Calculated properties

Within HSE06 hybrid DFT, Co2InU2 (P4/mbm) is found to have a density of states N(E) averaged over approximately E_F ± 0.4 eV of 0.866 states/eV per atom.

Cadmium replacing aluminum in Al2NbNi (P4/mmm) (substituted fraction x = 1/16) was studied in DFT-LDA (remark: doubtful: it includes the strain energy of another functional's geometry), where its substitution energy equals 1.32 eV.

CuFePt (Imm2) was studied in HSE06 hybrid DFT (remark: doubtful: it includes the strain energy of another functional's geometry), where its ΔH_f equals -0.30 eV per atom.

Within DFT (PBEsol), tin replacing germanium (8-fold site) in hafnium digermanide (C2/c) (substituted fraction x = 1/20) is found to have a density of states N(E) averaged over approximately E_F ± 0.4 eV of 0.287 states/eV per atom.